Zn2InGaO5 (P63/mmc) | DFT-r2SCAN | max. principal κL (300 K, BTE, r2SCAN) 27.35 W/m-K